Pb2ZnOsO6 (lead zinc osmium oxide) (space group I4/m, tetragonal) / OFR2 / magnetic moment per atom 0.19 μ_B/atom